Computed values

At the r2SCAN level, Ba6Lu2W3O18 in R-3m, no. 166 shows an in-plane (ab) hole effective mass of 2.9 m0 and a c-axis hole effective mass of 13 m0.

According to r2SCAN, Hf3CuO in Cmcm, no. 63 has a mean Bader charge on hafnium atoms of 1.13 e, a mean Bader charge on copper atoms of -1.86 e and a mean Bader charge on oxygen atoms of -1.53 e.

According to r2SCAN, CeFe2Ge2 in I4/mmm, no. 139 (remark: metallic, and in good metals electrons carry most of the heat) has a Pugh ratio (K/G) of 1.91, a P-wave velocity V_P of 4.86 km s⁻¹, a v_t of 2.70 km s⁻¹, a Debye sound velocity v_D of 3.00 km s⁻¹, a Debye characteristic temperature of 344 K and a minimal lattice thermal conductivity (k_min) of 0.84 W/mK.

According to r2SCAN, Hf4Co3Rh in R-3m, no. 166 has a C11 of 266 GPa, a C12 of 109 GPa, a C13 of 109 GPa, a C33 of 263 GPa, a C44 of 80.1 GPa and a C14 of 2.3 GPa.